- reaction Ir(cyclo[CCH2CH2CHCHCH2CH2CH])(Cp)* → Ir(Cp)* + cyclo[CCH2CH2CHCHCH2CH2CH]* on Ir(111): harmonic transition-state theory on r²SCAN+rVV10//rev-vdW-DF2 (remark: the same calculation in rev-vdW-DF2 missed its lab check on barriers; no saddle was found on the path) log10 of the forward rate coefficient in s⁻¹ at 200 °C -1.0, log10 of the forward rate coefficient in s⁻¹ at 300 °C 1.8, log10 of the forward rate coefficient in s⁻¹ at 400 °C 3.7, log₁₀(k_−1/s⁻¹), reverse step, per site with θ = 1 for each reacting adsorbate, T = 300 °C 0.9
- elementary step SiH2Cl* + * → SiH2* + Cl* on Rh(211): optB88-vdW//rev-vdW-DF2 (remark: the same calculation in rev-vdW-DF2 missed its lab check; a bond is so stretched that an adsorbate may be little more than its pieces) activation barrier relative to the adsorbed reactant 0.05 eV
- Cu (space group Fm-3m, cubic), Mo solute atom at the (111) surface, (332) vicinal, no reconstruction, step B (close-packed, triangular microfacet), 11.7 Å terraces, Mo_ad on the terrace (fcc hollow), 1 Mo/7.6 Å of step: DFT-PBEsol Δz above the unrelaxed top layer of the terrace 1.92 Å, d_min(Mo-Cu) 2.49 Å
- 7.4 HF per nm² adsorbed on hydroxylated wurtzite ZnO(0001) with 5.6 bridging OH per nm², cell area 1.08 nm²: rev-vdW-DF2//r²SCAN+rVV10 (remark: a rebuilt layer, which a real surface needn't reach; the polar slab has an unscreened field) surface-modification-induced change in vacuum level relative to the electrostatic potential at the slab center 1.73 eV
- the reaction COH* → CO* + H* on Al-terminated γ-TiAl(110): harmonic transition-state theory on r²SCAN+rVV10//rev-vdW-DF2 (remark: the same calculation in rev-vdW-DF2 missed its lab check on barriers; the slab's lower magnetic state isn't used) log10 of the forward rate coefficient in s⁻¹ at 200 °C 6.4, log10 of the forward rate coefficient in s⁻¹ at 300 °C 7.6, log10 of the forward rate coefficient in s⁻¹ at 400 °C 8.4, log₁₀(k_−1/s⁻¹), reverse step, per site with θ = 1 for each reacting adsorbate, T = 300 °C -1.5
- beta-SiC, B_C defect, 3C polytype, charge 0, spin 1/2, about C1 symmetry, nucleus: C with 4 Si at 1.89 to 1.91 Å, 3.04 Å from the atom with the most spin: DFT-HSE06 smallest-magnitude principal component of the carbon-13 HFC tensor 7.08 MHz, ¹³C hyperfine tensor eigenvalue with the second-largest absolute value 7.19 MHz, A(¹³C) principal value (largest in magnitude) 27.8 MHz, core spin-polarisation contribution to the ¹³C Fermi contact term -7.55 MHz
- amorphous Si3N4 with 4.3 NH2 and 4.3 NH per nm², reaction C4H7O2* + H* → nPrCOOH at a full inhibitor layer of butanoic acid (bound by nPrCOOH + NH2* → C4H7O2* + NH3; 4.3 per nm²), 1.16 nm² cell: ωB97M-V//r²SCAN+rVV10 (remark: r2SCAN+rVV10 missed its lab check on layers' densities and losses; a higher saddle may lie on the way; its edge-sharing tetrahedra may be unusually reactive; one patch of a glass that a learned potential made; the slab has a lower form) activation energy (E_act) 2.82 eV
- CoSi (space group P213), free-standing 0.44 nm thick (100) film, 8 atomic layers, both faces Co/Si-terminated and cut 1.32 Å above the next Co/Si layer: RPBE on rescaled r²SCAN geometries (remark: not checked against measurements) energy per atom relative to the bulk crystal at 0 K 0.697 eV/atom, surface excess energy based on nominal area at 0 K 2.25 J/m^2
- interstitial O in amorphous In-Ga-Zn oxide (In:Ga:Zn = 3:2:1), at a site where it rests at charge 0 as a peroxide ion, with O bonded to Ga at 1.86 Å, In at 2.18 Å, and O bonded to Ga at 2.16 Å, In at 2.17 Å: HISS (remark: a learned potential made the glass; not checked against measurements, and a related check on crystals missed; a single hole may be bound too weakly; one site in one model; includes a lasting rearrangement of the glass) U_eff -0.96 eV
- ZnGaInO4 (space group P2/m, monoclinic), O_i defect, Ga and Zn ordered in rows, charge -1, spin 1/2, about Cs symmetry, nucleus: O with 1 Ga at 1.96 Å and 3 In at 2.12 to 2.34 Å, 4.45 Å from the atom with the most spin: r²SCAN on HSE06 geometries (remark: this charge is never the stable one; the state is in doubt; in a test radical the isotropic part was over 25% off the all-electron value) Fermi contact hyperfine coupling a_iso of ¹⁷O -30.6 MHz, ¹⁷O dipolar hyperfine coupling T (A∥ = a_iso + 2T) -12.4 MHz
- hydroxylated (101) surface of α-cristobalite SiO2, 4.9 OH nm⁻², all single silanols, reaction O-WF5* + H2O → O-WF4(OH)* + HF (co-reactant's ligand exchange; following O-H* + WF6 → O-WF5* + HF; the grafted W is bonded to one O of the surface), surface supercell of 1.63 nm²: r²SCAN+rVV10 (remark: this method missed its lab check on barriers) activation barrier from the adsorbed state 0.75 eV, apparent activation energy (TS relative to the separated reactants) 0.01 eV, reverse activation energy from the adsorbed products 0.00 eV, overall barrier height, largest energy difference between any state and a later, higher one, counting desorption 0.85 eV
- C2H4* dissociation to 2 CH2* on the Si termination of CoSi2(111): harmonic transition-state theory on RPBE//rev-vdW-DF2 (remark: the barrier may be too low, as DFT didn't follow the whole path) log10 of the forward rate coefficient in s⁻¹ at 200 °C 5.4, log10 of the forward rate coefficient in s⁻¹ at 300 °C 6.8, log10 of the forward rate coefficient in s⁻¹ at 400 °C 7.7, log₁₀(k_−1/s⁻¹), reverse step, per site with θ = 1 for each reacting adsorbate, T = 300 °C 6.2, log₁₀ of the surface reaction probability per collision from the gas phase at 300 °C -9.7
- Si(001)-(2×1):H surface, apart from the reacting sites, reaction GeCl4(g) → GeCl3* + Cl* (dissociative adsorption) at the two atoms of one dimer (bare Si and bare Si), surface supercell of 2.36 nm²: r²SCAN+rVV10 ΔZPE‡ (transition state minus adsorbed state) -0.01 eV, difference in zero-point energy between the transition state and the separated reactants 0.00 eV, ZPE(adsorbed state before reaction) − ZPE(separated reactants) 0.01 eV, zero-point energy correction to the reaction energy from the separated reactants to the product 0.03 eV
- amorphous Al2O3 with 7.2 OH/nm², reaction O-H* + MoCl5 → O-MoCl4* + HCl at a full inhibitor layer of butyltrihydroxysilane (bound by Si(nBu)(OH)3 + OH* → SiC4H11O3* + H2O; 3.6 per nm²), less one molecule per cell,, 10 Pa gas pressure, 1.11 nm² cell: transition-state theory on r²SCAN+rVV10 (remark: not checked against measurements; a product has no bond to the surface, and might desorb; an unconfirmed saddle; one patch of a glass that a learned potential made; the reference layer relaxed to a lower form; the slab has a lower form; with estimated vibrations) log10 of the backward rate constant (s⁻¹) at 400 °C 11.8
- amorphous SiOCN containing 11 atomic percent hydrogen (modeled as Si40O40N18C10H14), reaction Si-N + H2O → Si-OH + H-N of one molecule with one Si-N bond, mean from a sample of 3 typical bonds: rev-vdW-DF2 on r²SCAN+rVV10 geometries (remark: barely checked against measurements; the glass is a bond-switching model; probably about 0.2 eV too low, to judge by coupled cluster on molecules; at some sites the attacked bond doesn't fully break; at some sites it includes a lasting rearrangement of the glass; at some sites a higher saddle may lie on the way) relative TS energy ΔETS (w.r.t. the gas-phase reactant and guest-free glass) 1.39 eV
- elementary step CH3N(C)CH2CH(CH3)O* + * → CH3N(C)CH2CH(CH2)O* + H* on Ni(111): r²SCAN+rVV10//rev-vdW-DF2 (remark: the same calculation in rev-vdW-DF2 missed its lab check) activation barrier relative to the adsorbed reactant 1.24 eV
- CsCl-type RuAl(110) / L12 Al3Sc(111) junction, bottom-up sequence, lattice matching 12:5 (surface cells), largest strain 1.6%, in-plane rotation of close-packed rows 19° per successive crystal: DFT-r2SCAN (remark: this method missed its lab check; an idealized interface; it has moments that may be an artifact) work of adhesion between RuAl (bottom) and Al3Sc (top) 3.35 J/m^2
- the gas-phase dissociative ionization e⁻ + Zr(NMe2)(OH) → Zr(OH) + NMe2⁺ + 2 e⁻: B2GP-PLYP-D3(BJ)//ωB97X-D3(BJ) (remark: not checked against measurements; a ground state's spin is unsure; spin-contaminated; the ion is taken intact, though it has a lower isomer) Eth (thermochemical, 0 K) 12.63 eV
- TS3 for Ga–Sb cleavage by H3PO4 in the GaSb cluster model Ga(OH)2(H2O)-SbH2 in aqueous solution, 3 further explicit waters, etchant at 1 mol/L, a path on which the metal first binds the new group; at this point: Ga-Sb breaks: ωB97M-V/SMD//B3LYP-D4 Wiberg bond index (WBI) for the Ga-Sb bond to the departing group 0.34, intrinsic atomic orbital partial charge on the central gallium atom 1.26 e, IAO-derived partial atomic charge on the Sb being displaced 0.47 e
- Ga single atom + V_S(top) + V_S(bottom), nearest pair, in free-standing 1T-HfS2 monolayer: r²SCAN+rVV10 (remark: not checked against measurements; may not be converged; assumes that the spin changes freely) Eb for penetration through the sheet, from the landing site 0.25 eV
- gas-phase reaction BCl2(OH) → BCl2 + OH: a collision-limit estimate on ωB97M-V//PBE0-D3(BJ) (remark: not checked against measurements) log10 of the upper limit to the high-pressure-limit rate constant (s⁻¹) at 200 °C -50.3, log10 of the upper limit to the high-pressure-limit rate constant (s⁻¹) at 300 °C -38.4, log10 of the upper limit to the high-pressure-limit rate constant (s⁻¹) at 400 °C -30.0
- the reaction SiI2CH3* → SiICH3* + I* on Si-terminated Mo3Si(110): optB88-vdW//rev-vdW-DF2 (remark: the same calculation in rev-vdW-DF2 missed its lab check) activation barrier relative to the adsorbed reactant 0.18 eV
- AuCu3 (space group Pm-3m, cubic), coherent twin boundary with (111) as the twin plane, εzz = +3% (z ∥ plane normal), enthalpy at the corresponding fixed σzz: DFT-r2SCAN (remark: not checked against measurements) fault energy per unit area 20.5 mJ/m²
- the gas-phase dissociative electron attachment e⁻ + WSCl → WCl + S⁻: CCSD(T)//ωB97X-D3(BJ) (remark: not checked against measurements) Eth (thermochemical, 0 K) 3.55 eV
- GeSi3 (space group P-4m2), In on Si's site, an ordered alloy, on the 2g site with 2 Si + 2 Ge neighbours at a mean 2.38 Å: r²SCAN with HSE06 band edges (remark: this method missed its lab check) upper limit of the stable charge-state range 0.00 e, lowest value of q among the stable charge states -1 e
- the reaction cyclo[C(CH2CH3)(SiCl)CHCHCHCH]* → cyclo[C(CH2CH3)(Si)CHCHCHCH]* + Cl* on Ni/Si-terminated NiSi(010) (axes b < a < c): rev-vdW-DF2 length of the breaking Si-Cl bond in the transition state 2.49 Å, magnitude of the imaginary vibrational wavenumber at the saddle point, slab kept rigid 102 cm-1, q_ads(TS), net Bader charge -1.38 e, zero-point energy contribution to the forward activation barrier -0.03 eV
- the reaction MoO(OH)* → MoO2* + H* on Mo(321): r²SCAN+rVV10//rev-vdW-DF2 (remark: the same calculation in rev-vdW-DF2 missed its lab check) activation barrier relative to the adsorbed reactant 0.42 eV
- hcp Ru(0001) / about 10 Å of melt-quenched TaN / fcc Cu(111) junction, the lowest in energy of 3 small samples, listed from the bottom up, matched at 12:13 surface cells, strained by up to 1.4%, each crystal's close-packed rows turned from the last one's by 16°: LAK + Landauer transport (remark: the same calculation in r2SCAN missed its lab check on sharp joins of pure metals; a learned potential made the glass) resistance-area product 4.98 fΩ m², R̄ (incident from bottom Ru) 89.9 %, mean probability of electron backscattering into the upper Cu for incidence from that side 84.3 %, specific Landauer conductance (per unit area) 0.1748 ×10¹⁵ S/m²
- gas-phase reaction Nb2F10 → 2 NbF5: r²SCAN-D4//PBE0-D3(BJ) (remark: not checked against measurements) Δ_dissH(298 K) 86.5 kJ mol⁻¹
- N on O's site in amorphous Ga-Zn oxide (Ga:Zn = 1:1), at an O site originally bonded to Ga at 1.83 Å, Ga at 1.84 Å, Zn at 1.98 Å: DFT-HSE06 (remark: a learned potential made the glass; not checked against measurements, and a related check on crystals missed; a single hole may be bound too weakly; one site in one model) transition level ε(+/0) measured down from the CBM 2.59 eV, transition level ε(0/-) measured down from the CBM 1.39 eV, transition level ε(+/0) measured from the VBM 0.49 eV, transition level ε(0/-) measured from the VBM 1.69 eV
- hydrolysis of the Si–N bond in the silicon nitride cluster model Si(NH2)F2-N(SiH3)2 by water in aqueous solution, microsolvated by 3 additional waters, in pure water, associative channel: ωB97M-V/C-PCM//B3LYP-D4 (remark: this method missed its lab check; probably overstates the barrier, as another protonated group would leave first; ωB97M-V's Si-N barriers are far below those from measured etch rates) overall free-energy barrier ΔG‡ (25 °C, largest climb from the reactants or any earlier minimum) 51.7 kJ mol⁻¹, log10 k (Eyring, per bond, k in s⁻¹, 25 °C, pure water) 3.7
- CH3F/C54-TiSi2(111) (Si-terminated): optB88-vdW//rev-vdW-DF2 (remark: the same calculation in rev-vdW-DF2 missed its lab check on binding energies) ΔG_ads (harmonic approximation, 200 °C, 10 Pa) 0.72 eV, ΔG_ads (harmonic approximation, 300 °C, 10 Pa) 0.91 eV, ΔG_ads (harmonic approximation, 400 °C, 10 Pa) 1.09 eV